First-principles data

| crystal | case | theory | remark | calculated energy band gap (at the transition state) [eV] |
|---|---|---|---|---|
| vacancy-compensated Ga-doped Pca2₁ Hf₀.₇₅Zr₀.₂₅O₂, Ga on 6.25% of cation sites and vacancies on 1.56% of O sites | stress-free, one quasi-random Hf23Zr7Ga2O63 cell, uniform polarization reversal with the polar and spacer layers swapping roles | HSE06 on r²SCAN+rVV10 geometries | the band's highest image may be no saddle; another path to the same state is lower | 5.08 |